DFT results

1. V_O–2F complex near the interface of a-SiO2 on a-InGaZnO4, a-InGaZnO4 side of interface 1, d = 0.8 Å: TASK (remark: one site in one model; includes a wider rearrangement of the stack; the same calculation in HSE06 missed its lab check) trap energy E_T − E_V for the +2/0 transition, with respect to the a-InGaZnO4 valence band 0.03 eV